DFT results

Crystal	Symmetry	Functional	ΔHf [eV atom⁻¹]
Cu11 Y3	Immm	r2SCAN meta-GGA	-0.2